Simulation summary

| compound | symmetry | case | theory | remark | result |
|---|---|---|---|---|---|
| hafnon (hafnium silicate) | - | substitutional fluorine on the oxygen site, charge 0, spin 1/2, about Cs symmetry, nucleus: O with 1 Si at 1.62 Å and 2 Hf at 2.10 to 2.30 Å, 1.62 Å from the atom with the most spin, mean of 2 alike | r2SCAN on HSE06 geometries | this charge is never the stable one; the sign means little, as η is near 1 | ¹⁷O CQ 2.73 MHz |
| rs-ZnO with 4.17 cation% Cd | - | fully relaxed Zn46Cd2O48 supercell, one special quasi-random structure | PBEsol | the same calculation in r2SCAN+rVV10 missed its lab check | ΔE vs. wurtzite (B4) 220.8 meV per formula unit |
| CH3OH(ads) → CH2OH(ads) + H(ads) on the Pt(111) surface | - | - | rev-vdW-DF2 | this method missed its lab check | reaction barrier measured from the adsorbed reactant 0.64 eV; Ea,app (from the gas-phase reactant) 0.06 eV |
| the gas-phase dissociation AlMe2(iPr) → AlMe2 + iPr | - | - | ωB97M-V//ωB97X-D3(BJ) | not checked against measurements | bond dissociation energy at 0 K 3.14 eV |
| one adsorbed Rh atom at a B-type step (triangular microfacet) of Rh(111) with an alternating Rh–Al step edge | - | - | transition-state theory on RPBE with PBEsol's prefactor | the same calculation in r2SCAN+rVV10 missed its lab check on barriers; the adatom is metastable, as it's lower once it enters or rearranges the surface; the added element's arrangement is assumed | downhill hop rate across the step edge, per path, 25 °C 10 s⁻¹; downhill hop rate across the step edge, per path, 100 °C 1900 s⁻¹; downhill hop rate across the step edge, per path, 250 °C 760000 s⁻¹; downhill hop rate across the step edge, per path, 400 °C 2.1e+07 s⁻¹ |
| interstitial H in amorphous In2O3 | - | 180-atom sample no. 3, Fermi level at the conduction band minimum, against ½H2 | HSE06 | a learned potential made the glass; not checked against measurements | ΔEf of the most stable configuration among the sites, q = +1 -1.75 eV; E_form at the most stable site (q = -1, hydride only for q = -1) 1.29 eV |
| rock-salt magnesium oxide | - | substitutional bismuth on the magnesium site, 1E20 defects/cc, defect charge +1, free-carrier scattering off | PBEsol (partly with r2SCAN force constants) + T-matrix and Boltzmann transport | the same calculation in r2SCAN missed its lab check on dopants that give free carriers | mean rate of pure mass-difference scattering of phonons by defects at 2 THz 18 ns⁻¹; mean rate of pure mass-difference scattering of phonons by defects at 3 THz 720 ns⁻¹; mean rate of pure mass-difference scattering of phonons by defects at 4 THz 130 ns⁻¹; mean rate of pure mass-difference scattering of phonons by defects at 6 THz 42 ns⁻¹; mean rate of pure mass-difference scattering of phonons by defects at 8 THz 25 ns⁻¹; mean rate of pure mass-difference scattering of phonons by defects at 12 THz 20 ns⁻¹ |
| 2H-molybdenum ditelluride | - | substitutional yttrium on the molybdenum site | HSE06 | - | Y–Te nearest-neighbour bond length for charge -3 2.89 Å; displacement of Y from the lattice site in charge state -3 0.00 Å |
| monoclinic ZrO2 | P21/c | Cu on Zr's site, charge +2, spin 3/2, about C1 symmetry, nucleus: O with 3 Zr at 2.09 to 2.16 Å, 3.93 Å from the atom with the most spin | HSE06 | a lower, rearranged state exists; the ground state is unsure; the sign means little, as η is near 1 | ¹⁷O CQ -1.20 MHz; electric field gradient asymmetry parameter 0.95 |
| ZB gallium arsenide | - | aluminum at an interstitial site, charge state +3, free-carrier scattering neglected | HSE06 (partly with r2SCAN force constants) + T-matrix and Boltzmann transport | the same calculation in r2SCAN missed its lab check on dopants that give free carriers; the defect's scattering is probably a little low | phonon thermal conductivity at 300 K and a defect density of 1 × 10¹⁷ cm⁻³ 46.1 W m-1 K-1; phonon thermal conductivity at 300 K and a defect density of 1 × 10¹⁸ cm⁻³ 45.7 W m-1 K-1; phononic thermal conductivity at 300 K with 1 × 10¹⁹ defects per cubic centimetre 41.9 W m-1 K-1; lattice thermal conductivity (LTC) with 1 × 10^20 defects/cm^3 at T = 300 K 27.5 W m-1 K-1; κph (T = 300 K, n_def = 1 × 10²¹ cm⁻³) 13.2 W m-1 K-1 |
| ZrCl4 on the fully Si–H terminated Si(110) surface | - | molecular adsorption, coverage 0.80 nm⁻² | ωB97M-V//r2SCAN+rVV10 | not checked against measurements | adsorbate binding energy Eb (more negative = stronger binding) -0.46 eV |
| amorphous TiO2 surface with an OH density of 4.1 nm⁻² | - | reaction O-H* + MoCl5 → O-MoCl4* + HCl at a full inhibitor layer of bis(dimethylamino)dimethylsilane (bound by SiMe2(NMe2)2 + H* → SiC4H12N* + C2H7N; 2.0 per nm²), supercell area 1.46 nm², p_gas = 10 Pa | transition-state theory on r2SCAN+rVV10 | not checked against measurements; one patch of a glass that a learned potential made; the adsorbed precursor is ionized, so this holds only at about one per cell; with estimated vibrations | Arrhenius activation energy of the surface reaction starting from the adsorbed state at 400 °C 0.46 eV; log10(A / s⁻¹) for the reaction from the adsorbed state at 400 °C 12.6; log k (base 10, k in s⁻¹) for the surface reaction from the adsorbed state at 400 °C 9.1 |
| the aqueous equilibrium [Ni(H2O)6]²⁺ + C7H5O2⁻ ⇌ [Ni(C7H5O2)(H2O)5]⁺ + H2O | - | ligand, in any protonation state: benzoate | ωB97M-V/SMD//B3LYP-D4 with 12 explicit outer waters | this method missed its lab check; the method's mean absolute error on like measurements is 1.8 log units | binding constant expressed as log10 K at 25 °C 4.7; standard molar Gibbs energy of reaction at 25 °C -26.9 kJ mol⁻¹ |
| antiparallel bilayer of WS2 in AbA CbC stacking | - | stacking notation starts at the bottom, capitals mark anions | LDA | not checked against measurements | energy relative to AbA BaB stacking 28.71 meV per unit cell; interlayer spacing d (between the facing atomic planes) 3.067 Å; ω_shear (rigid layers) 12.2 1/cm; rigid-layer compressional mode frequency 24.9 1/cm |
| InAl7N8 | Cm | interstitial Cr, an ordered alloy | r²SCAN | a lower state may be missing | no. of unpaired e⁻ (charge +3) 3; no. of unpaired e⁻ (charge 0) 0.0; Cr local moment for q = +3 (PAW sphere) 2.47 μB |
| clean Ir(111) surface | - | Cl atom (bonded to Al) of intact adsorbed AlCl3, adsorbed at an areal density of 0.98/nm² | r2SCAN on r2SCAN+rVV10 geometries | - | Bader atomic charge q(Cl) in the electronic ground state -0.79 e; Bader charge on core-ionised Cl, counting the hole's positive charge -0.02 e; change in adsorbate Bader electron population from the ground state to the core-hole state (overestimates electron transfer) 0.48 |
| amorphous SiO2 containing one OH for every six silicon atoms (simulated as Si36O75H6) | - | reaction Si-O + H2 → Si-H + H-O of one molecule with one Si-O bond, at a typical Si–O–Si linkage of 131°, breaking bond 1.62 Å, target Si bonded to 4 O, leaving O to 2 Si | PBE0-D3(BJ) on r2SCAN+rVV10 geometries | the glass is a bond-switching model | theoretical zone-centre energy gap of the cell prior to the molecule's arrival 8.18 eV; theoretical supercell band gap at Γ with the unreacted molecule nearby 8.14 eV; theoretical zone-center band gap of the transition-state supercell 7.25 eV; theoretical Γ-point electronic gap of the cell in the reaction's final state 7.80 eV |
| La3Li4Ge4 | Immm | relaxed using the r2SCAN functional, a the shortest axis and c the longest | HSE06 + Boltzmann transport with a constant mean free path | the same calculation in r2SCAN missed its lab check; so anisotropic that a polycrystal's value can lie far from the mean | single-band carrier concentration at 295 K from the absolute value of the mean RH 0.827 ×10²² cm⁻³; Hall mobility per nm of mean free path at 295 K 2.13 cm²/Vs |
| Re(0001) with 1.0 Cl/nm² on the terrace | - | etch step *ReCl2 + *Cl → ReCl3(g) (the Re is an adatom, and takes Cl from the terrace), in-plane supercell area: 1.05 nm2 | rev-vdW-DF2//r2SCAN+rVV10 | not checked against measurements; a higher saddle may lie on the way; the open-shell product is less sure | effective activation energy Ea,eff (largest uphill climb from any state to a later one, desorption included) 6.44 eV |
| an SnS-type monolayer of SnSe | - | at +2% biaxial strain, relaxed from a polar start | PBEsol with spin-orbit coupling | not checked against measurements | valence band maximum relative to the vacuum above (at 0.80 of the way from Γ to X) -4.441 eV; conduction band minimum relative to the vacuum above (at 0.80 of the way from Γ to X) -3.644 eV |
| surface of amorphous InGaZnO4, initially clean, on which O atoms at an areal density of 6.0 nm⁻² have each been replaced with 2 Br | - | reaction O(surface) + 2 HBr(g) → 2 Br(surface) + H2O(g), in-plane supercell area: 1.16 nm2 | RPBE//r2SCAN+rVV10 | not checked against measurements; a rebuilt layer, which a real surface needn't reach; one patch of a glass that a learned potential made | average ΔE of reaction over the coverage range from zero to the present coverage -1.75 eV; average reaction energy from 3.4 per nm² to this coverage -1.74 eV |
| self-trapped holes (a peroxide at charge +2) in amorphous In-Ga oxide (In:Ga = 1:1) | - | on atoms within a few Å of an O site at the top of the valence band, originally bonded to Ga at 1.85 Å, In at 2.02 Å, In at 2.22 Å, Fermi level at the conduction band minimum, against the perfect film | HSE06 | a learned potential made the glass; not checked against measurements, and a related check on crystals missed; one site in one model | formation energy at charge +2 2.71 eV |
| polar orthorhombic Pca2₁ HfO2 with an O vacancy at the 180° domain wall on (010) | - | tetragonal order retained and polar layers in registry across the DW, defect charge +2, site (0.25, 0.75, 0.25) of the nonpolar reference cell, O site coordination 3, 1 defect/53 Å² of DW, DW propagation by intra-tetrahedral O displacement | r2SCAN on r2SCAN+rVV10 geometries | not checked against measurements | barrier to domain-wall motion in the defect-free reference, same wall area 0.282 eV |
| the gas-phase dissociative ionization e⁻ + BF3(thf) → BF3 + THF⁺ + 2 e⁻ | - | thf: tetrahydrofuran | ωB97M-V//ωB97X-D3(BJ) | not checked against measurements | thermochemical threshold Eth(0 K) 9.96 eV |